Calculations on C4H18Cl3GdN6O8 in C2/c, #15 with r2SCAN + spin-orbit coupling yield a m_orb(Gd) for M ∥ [1 0 0.24] of 0.014 μB and an orbital moment μ_L of Gd for b-axis magnetisation of 0.013 μB.

With r2SCAN + spin-orbit coupling, we obtain for YMnGe in P4/nmm, #129 a μ_orb of Mn (spins ∥ c) of 0.011 μB and a Mn orbital moment for magnetization along the a axis of 0.012 μB.